First-principles data

Task: estimate the PET-OMat-S (machine-learned potential) result for BeAg2GeS4 (space group I-4, No. 82).
Answer: lowest Γ-point phonon frequency excluding acoustic modes (imaginary reported as negative) 38.32 cm-1